Calculated properties

## monoclinic In₂AlBSb₄ (010) surface (space group Cm), film thickness 4.3 Å
HSE06 hybrid DFT results
IP: 5.41 eV

## RaCrS₂, thin film exposing the (001) face, ~9 Å thick, indexed on the ordered crystal's axes, outermost S replaced by Se
HSE06 hybrid DFT results
largest single-site spin moment (m_max): 3.481 μB

## rhombohedral SrPt₃ (space group R3̄m), neutral strontium vacancy (16-fold site), 36 atoms per supercell
r2SCAN meta-GGA results
near-Fermi-level density of states (DOS, window half-width ≈ 0.4 eV): 0.546 states/eV per atom

## CuGa2Te4 (space group I-42m), (101) surface, 5.2 Å film
DFT (PBEsol) results
surface energy γ: 0.45 J m⁻²

## orthorhombic MoVS₃Se (space group Pmm2), neutral vanadium vacancy (next to 2 S and 4 Se), 24 atoms per supercell
r2SCAN meta-GGA results
near-Fermi-level density of states (DOS, window half-width ≈ 0.4 eV): 0.528 states/eV per atom

## ZrAg4 (space group I4/m)
MEAM (force field) results
remark: doubtful: it relaxed to a cell whose proportions differ from the given one's by over 8%
V/N: 18.1 Å^3/atom

## monoclinic Rh₂Ni₅Al₇ (space group P2/m), neutral aluminum vacancy (site 4 of 4), 28 atoms per supercell
r2SCAN meta-GGA results
near-Fermi-level density of states (DOS, window half-width ≈ 0.4 eV): 0.445 states/eV per atom

## orthorhombic GeSi₅ (space group Pmn2₁), nitrogen on the germanium site, substituted fraction x = 1/4
r2SCAN meta-GGA results
lattice parameter a: 3.825 Å
cell parameter along the b axis: 11.42 Å
c-axis lattice parameter: 5.324 Å
mean distance between the dopant and its 4 nearest neighbours: 2.004 Å
relative change in mean atomic volume: -5.618 %

## Nb4VRu (space group P4/mmm), Pt substituting for Ru, 1 in 4
r2SCAN meta-GGA results
substitution energy E_sub: -0.12 eV

## tetragonal Sc₄Zr (110) surface (space group I4/m), film thickness 10.1 Å
HSE06 hybrid DFT results
calculated Eg: 0.00 eV

## hexagonal Ti₄GaC₂Se (space group P6̄m2)
r2SCAN+D3(BJ)-ATM results
near-Fermi-level density of states (DOS, window half-width ≈ 0.2 eV): 0.257 states/eV per atom

## cubic Mn₂FeGa
PBEsol+DMFT results
maximum long-time d-shell magnetic moment in the paramagnetic phase: 2.452 μB
max. d-shell μ_inst: 2.891 μB

## monoclinic MgCd₂Hg₂Te₅ (space group Cm), zinc on the mercury site (site 1 of 2), substituted fraction x = 1/6
HSE06 hybrid DFT results
substitution energy E_sub: -0.64 eV

## rhombohedral IrCo₂Pt (101̄0) surface (space group R3̄m), film thickness 7.6 Å
r2SCAN meta-GGA results
magnetic moment: 1.26 Bohr magnetons per atom

## triclinic MgAu₈Al₂ (space group P1̄), mercury on the aluminum site, substituted fraction x = 1/6
r2SCAN meta-GGA results
substitution energy E_sub: 1.33 eV

## AuCu8 (space group I4/mmm), (101) surface, 9.9 Å film
r2SCAN meta-GGA results
WF: 4.47 eV

## Pb4SnS5 (space group C2/m)
r2SCAN meta-GGA results
lattice parameter a: 13.94 Å
cell parameter along the b axis: 4.203 Å
c-axis lattice parameter: 10.29 Å
D_calc: 7.009 g/cm³
avg. NN distance rNN: 2.950 Å
angle between the a and c axes of the conventional cell: 119.5 degrees

## monoclinic Cs₈SeCl₅Br₂ (space group P2/m), far configuration
DFT-LDA results
calculated widest DOS gap near the Fermi level EF: 3.006 eV
calculated gap between the highest occupied and lowest unoccupied levels: 0.000 eV

## tetragonal Hf₂In₄Ga (space group P4/mbm)
r2SCAN-L results
reflectance R at λ = 589 nm: 55.05 %
refractive index at 589 nm: 3.501
optical extinction coefficient at a wavelength of 589 nm: 3.301
refractive index at 193 nm: 0.815
optical extinction coefficient at a wavelength of 193 nm: 2.520

## monoclinic GeSi₂ (space group P2/m)
r2SCAN meta-GGA results
lattice parameter a: 6.748 Å
cell parameter along the b axis: 3.901 Å
c-axis lattice parameter: 9.542 Å
angle between the a and c axes of the conventional cell: 90.01 degrees

## monoclinic YPdAs₂ (space group C2/m), neutral hydrogen interstitial, 32 atoms per supercell, pure elements as reference
r2SCAN meta-GGA results
remark: doubtful: the cells may differ in a second way, such as a distortion that only some of them made, so their differences needn't come from the stated change
E_form: 0.42 eV

## hexagonal ZrTe₂ (space group P6₃mc), two-dimensional structure, 1 layer thick
r2SCAN+D3(BJ) results
near-Fermi-level density of states (DOS, window half-width ≈ 0.2 eV): 0.254 states/eV per atom

## TiTe2 (space group P63mc), sheet, 2 layers
LDA (VWN) results
near-Fermi-level density of states (DOS, window half-width ≈ 0.2 eV): 0.502 states/eV per atom

## trigonal Ni₇PdSe₈ (space group P3̄m1)
SevenNet-l3i5 (machine-learned potential) results
shear sound speed (polycrystalline): 1.555 km s⁻¹
ΘD (elastic): 209.7 K